| Crystal | Symmetry | Case | Method | Remark | Oxygen-17 hyperfine interaction tensor eigenvalue closest to zero [MHz] | ¹⁷O HFC principal value A_ii (second largest in magnitude) [MHz] | ¹⁷O HFC principal value A_ii (greatest in magnitude) [MHz] | Core-polarization contribution to the ¹⁷O isotropic hyperfine coupling constant [MHz] |
|---|---|---|---|---|---|---|---|---|
| rutile GeO2 | P42/mnm | Zn on Ge's site, charge 0, spin 1, about Cs symmetry, nucleus: O with 2 Ge at 1.83 Å and 1 Zn at 1.98 Å, 2.81 Å from the atom with the most spin, mean of 2 alike | HSE | - | -3.23 | -4.71 | -20.3 | 4.99 |
| ferroelectric orthorhombic hafnium oxide | - | N-N pair (N_{O}–N_{O}), charge -1, spin 1/2, on the O site with 3 Hf at a mean 2.10 Å and the O site with 4 Hf at a mean 2.18 Å, about C1 symmetry, nucleus: O with 4 Hf at 2.12 to 2.26 Å, 2.8 Å from the atom with the most spin | HSE | this charge is never the stable one; the electron may be partly the host's own | -4.60 | -4.66 | -16.9 | 3.13 |
| bixbyite indium oxide | - | N-Zn pair (N_{O}–Zn_{In}), charge -1, spin 1/2, on the In site with 6 O at a mean 2.19 Å, about C1 symmetry, nucleus: O with 4 In at 2.17 to 2.20 Å, 2.8 Å from the atom with the most spin | HSE | - | -5.85 | -6.30 | -21.0 | 3.75 |
| sapphire (alumina) | - | Ga-vacancy pair (Ga_{Al}–v_{Al}), charge 0, spin 3/2, about C1 symmetry, nucleus: O with 3 Al at 1.87 to 1.94 Å, 3.23 Å from the atom with the most spin | HSE | a state with opposed spins is lower; the ground state is unsure | 24.3 | 24.4 | -97.5 | 34.0 |
| zircon-type hafnium silicate | - | B-F pair (B_{Si}–F_{O}), charge +1, spin 1/2, about Cs symmetry, nucleus: O with 1 B at 1.35 Å and 2 Hf at 2.19 to 2.31 Å, 2.41 Å from the atom with the most spin, mean of 2 alike | HSE | - | 8.04 | 8.17 | -29.5 | 10.4 |
| HZO (HfZrO₄) | #7 | Al-vacancy pair (Al_{Zr}–v_{O}), polar orthorhombic phase, Hf and Zr in alternate (001) planes, charge 0, spin 1/2, on the O site with 2 Hf and 2 Zr at a mean 2.19 Å, about C1 symmetry, nucleus: O with 2 Hf at 2.06 to 2.07 Å and 1 Zr at 2.17 Å, 5.12 Å from the atom with the most spin | HSE | - | -6.25 | -6.31 | -11.6 | 1.23 |
| ZrSiO4 | I41/amd | Al on Si's site next to interstitial H, charge +1, spin 1/2, about C1 symmetry, nucleus: O with 1 Si at 1.63 Å and 2 Zr at 2.13 to 2.34 Å, 2.68 Å from the atom with the most spin | HSE | - | 0.40 | 0.61 | -31.1 | 8.61 |
| β-Ga2O3 | C2/m | Sr on Ga's site, charge +1, spin 1, on the Ga site with 6 O at a mean 2.00 Å, about Cs symmetry, nucleus: O with 3 Ga at 1.87 to 2.08 Å, 2.36 Å from the atom with the most spin, mean of 2 alike | HSE | a lower, rearranged state exists | -7.81 | -8.11 | -89.7 | 23.3 |
| wurtzite zinc oxide | - | Re atom occupying a Zn lattice site, charge +2, spin 3/2, about Cs symmetry, nucleus: O with 1 Re at 1.98 Å and 3 Zn at 1.99 to 2.09 Å, 1.98 Å from the atom with the most spin, mean of 2 alike | HSE | - | -4.71 | -15.7 | -22.1 | 4.42 |
| tetragonal strontium titanate | #140 | Ru atom occupying a Ti lattice site, charge -1, spin 1/2, about C4h symmetry, nucleus: O with 1 Ti at 1.89 Å, 1 Ru at 2.00 Å and 3 Sr at 2.68 to 2.85 Å, 2.0 Å from the atom with the most spin, mean of 4 alike | HSE | some of the distortion may be the host's own | 5.13 | 7.14 | -14.6 | 5.27 |
| magnesium oxide (MgO) | #225 | Pd atom occupying a Mg lattice site, charge +1, spin 1/2, about D4h symmetry, nucleus: O with 5 Mg at 2.05 to 2.11 Å and 1 Pd at 2.21 Å, 2.21 Å from the atom with the most spin, mean of 2 alike | HSE | - | -48.2 | -48.2 | -124 | 20.6 |
| alpha-quartz silica | #154 | Tc atom occupying a Si lattice site, charge -1, spin 2, about C2 symmetry, nucleus: O with 2 Si at 1.60 to 1.62 Å, 3.54 Å from the atom with the most spin, mean of 2 alike | HSE | - | -0.20 | -0.23 | -0.90 | 0.04 |